DFT results

## trigonal Au7Ag2 (space group P-31m), v_Ag (q = 0) defect, supercell of 27 atoms, under gold-rich conditions
r2SCAN results
formation energy: 0.53 eV

## cubic Fe7Rh (space group Im-3m), v_Fe (q = 0) defect (next to 8 Fe), supercell of 32 atoms, under rhodium-rich conditions
PET-OMat-S (machine-learned potential) results
formation energy: 2.18 eV

## Ta5WAl2C4 (space group P-3m1), neutral Ta interstitial, 48-atom cell, from the pure elements
HSE06 results
remark: doubtful: it includes the strain energy of another functional's geometry
formation energy: 2.48 eV

## tetragonal Mg9In2Sn (space group P4/mmm), N_i (q = 0) defect, 24-atom simulation cell, with respect to the elemental phases
PET-OMAD-S (machine-learned potential) results
formation energy: -1.96 eV

## tetragonal Zr2MoAu (space group P4/mmm), Mo_Zr (q = 0) defect, 32-atom simulation cell, with respect to the elemental phases
PET-OMAD-S (machine-learned potential) results
formation energy: 1.05 eV

## tetragonal trinickel silicide (space group I4/mmm), v_Ni (q = 0) defect (site 3 of 3), supercell of 32 atoms, under nickel-rich conditions
r2SCAN results
formation energy: 0.93 eV

## cubic TiPdNiAl (space group F-43m), v_Ni (q = 0) defect, 32-atom simulation cell, with respect to the elemental phases
mBEEF results
formation energy: 1.33 eV

## orthorhombic GaAlBN3 (space group Cmc2_1), Al_B (q = 0) defect, 24-atom simulation cell, with respect to the elemental phases
PET-OMat-S+D3(BJ) (machine-learned potential) results
formation energy: -0.91 eV

## monoclinic K2MoO3S (space group C2/m), v_S (q = 0) defect, 28-atom simulation cell, with respect to the elemental phases
HSE06 results
formation energy: 3.00 eV

## orthorhombic Sn2ZnO3 (space group Pmn2_1), v_Zn (q = 0) defect, 24-atom simulation cell, with respect to the elemental phases
vdW-DF-C09 results
remark: doubtful: it includes the strain energy of another functional's geometry
formation energy: 2.39 eV

## orthorhombic Ta2NbMoB4 (space group Amm2), v_B (q = 0) defect (site 2 of 3), 24-atom simulation cell, with respect to the elemental phases
r2SCAN+SOC results
remark: doubtful: it includes the strain energy of another functional's geometry
formation energy: 1.90 eV

## tetragonal La2Pd4As3P (space group P-4m2), v_Pd (q = 0) defect (site 3 of 3), 40-atom simulation cell, with respect to the elemental phases
PBEsol results
formation energy: 1.60 eV

## tetragonal SrMg6Al2 (space group P4/mmm), N_i (q = 0) defect, 72-atom simulation cell, with respect to the elemental phases
PET-MAD-S 1.6 (machine-learned potential) results
formation energy: -1.32 eV

## tetragonal Pt6PdSn (space group P4/mmm), v_Sn (q = 0) defect, 32-atom simulation cell, with respect to the elemental phases
PET-OMat-S (machine-learned potential) results
formation energy: 2.10 eV

## Ta3V4Sn (space group P4/mmm), neutral Ta vacancy (site 3 of 3), 32-atom cell, from the pure elements
r2SCAN+D3(BJ)+SOC results
formation energy: 3.27 eV

## Ta4CoP (space group P4/mcc), neutral H interstitial, 24-atom cell, from the pure elements
MACE-MPA-0 (machine-learned potential) results
formation energy: -0.18 eV

## Pt4Ni4Ge5Si3 (space group Cm), neutral Ge vacancy (site 3 of 4), 32-atom cell, from the pure elements
LDA results
remark: doubtful: it includes the strain energy of another functional's geometry
formation energy: 1.74 eV

## PbSnS2 (space group C2/m), neutral Sn vacancy (site 1 of 3), 48-atom cell, from the pure elements
HSE06 results
remark: doubtful: it includes the strain energy of another functional's geometry
formation energy: 0.84 eV

## tetragonal WPd6Zn (space group P4/mmm), Pd_Zn (q = 0) defect, 32-atom simulation cell, with respect to the elemental phases
PBEsol results
formation energy: 1.23 eV

## hexagonal La3MnGaS7 (space group P6_3), O_i (q = 0) defect, 24-atom simulation cell, with respect to the elemental phases
PBEsol results
remark: not the ground state
formation energy: -0.73 eV

## SrRh4Si3 (space group P4/mmm), neutral Rh vacancy, 32-atom cell, from the pure elements
HSE06 results
remark: doubtful: it includes the strain energy of another functional's geometry
formation energy: 3.07 eV

## trigonal Y3IrRhPtZn3 (space group P3), v_Y (q = 0) defect, 27-atom simulation cell, with respect to the elemental phases
HSE06 results
remark: doubtful: it includes the strain energy of another functional's geometry
formation energy: 3.74 eV

## Al6P3AsSb2 (space group Pm), neutral P-on-Al antisite (site 5 of 6), 24-atom cell, from the pure elements
PBEsol results
formation energy: 2.39 eV

## rhombohedral Ag2TcI6 (space group R-3), Li_i (q = 0) defect, 36-atom simulation cell, with respect to the elemental phases
rVV10 results
formation energy: -1.84 eV

## tetragonal BaCuN (space group P4_2/mmc), v_N (q = 0) defect, 24-atom simulation cell, with respect to the elemental phases
N12 results
formation energy: 1.15 eV

## triclinic SrBiBS4 (space group P-1), H_i (q = 0) defect, 28-atom simulation cell, with respect to the elemental phases
r2SCAN+rVV10 results
remark: doubtful: it includes the strain energy of another functional's geometry
formation energy: 1.48 eV

## TiMo4S8Se2, Ti_Mo (q = 0) defect (site 2 of 4) in a sheet, 30-atom simulation cell, with respect to the elemental phases
HSE06 results
remark: doubtful: it includes the strain energy of another functional's geometry
formation energy: -0.88 eV

## Y2ScN3 (space group Cmc21), neutral Y vacancy, 36-atom cell, from the pure elements
r2SCAN+D3(BJ) results
formation energy: 9.88 eV

## monoclinic Mg2Cd2HgTe5 (space group C2), Hg_Cd (q = 0) defect, 30-atom simulation cell, with respect to the elemental phases
PET-OMAD-S (machine-learned potential) results
formation energy: 0.52 eV

## trigonal W3CrCN3 (space group P3m1), Cr_W (q = 0) defect (site 2 of 3), 32-atom simulation cell, with respect to the elemental phases
vdW-DF-cx results
remark: doubtful: it includes the strain energy of another functional's geometry
formation energy: -0.28 eV

## HfZrTi2N4 (space group R-3m), neutral H interstitial, 32-atom cell, from the pure elements
PBEsol results
formation energy: 1.68 eV

## monoclinic TaTi7Si7Ge (space group Pm), v_Si (q = 0) defect (site 3 of 7), 32-atom simulation cell, with respect to the elemental phases
HSE06 results
remark: doubtful: it includes the strain energy of another functional's geometry
formation energy: 1.70 eV